## HfTi2NbN4 (hafnium titanium niobium nitride) [No. 25], P = 4.5 GPa
DFT-PBE results
mean atomic volume: 10.3 Å^3/atom

## CaPbTi2O6 [P4mm]
DFT-PBEsol results
directionally averaged hole effective mass (harmonic mean): 0.794 mₑ

## ZnTiO3 (zinc titanium oxide) [No. 12], using the ZnSnO3 cell parameters
DFT-PBE results
remark: doubtful
directionally averaged hole effective mass (harmonic mean): 1.600 mₑ

## Pd4Ni3 [R-3m]
MEAM (force field) results
shear modulus (VRH average): 61.16 GPa
Young's modulus (Voigt–Reuss–Hill average): 165.6 GPa
c11: 296.1 GPa
c12: 151.9 GPa
c13: 128.4 GPa
c33: 291.5 GPa

## H2FeO2, 2D sheet, biaxial strain ε∥ = +0.5%
DFT (LDA) results
E_vac − EF: 1.42 eV

## ordered Mg1.5Cd1.5P2 [No. 111]
PBE0 results
theoretical band gap: 1.94 eV

## GeSn2C3 [No. 156], P = 4 GPa
DFT (LDA) results
mean atomic volume: 13.8 Å^3/atom

## As2AlB3N6 [P3m1]
PBE+D3(BJ) results
mean density of states in a window of roughly ±0.4 eV centred on EF: 0.177 states/eV per atom

## hexagonal close-packed Zn, P = 6 GPa
SCAN results
mean density of states in a window of roughly ±0.2 eV centred on EF: 0.160 states/eV per atom
avg. Fermi velocity vF: 15.21 10⁵ m/s

## YLuTa2O8 (yttrium lutetium tantalum oxide) [No. 5]
WC results
remark: doubtful: it includes the strain energy of another functional's geometry
formation energy per atom: -3.42 eV/atom

## ordered Hf0.5Zr0.5Se2 [No. 164], biaxially strained by +2% in the (0001) plane
PBE+D3(BJ) results
mean atomic volume: 25.0 Å^3/atom

## Cs2RbYF6 [Fm-3m]
HSE06@PBE results
theoretical Eg^dir: 8.336 eV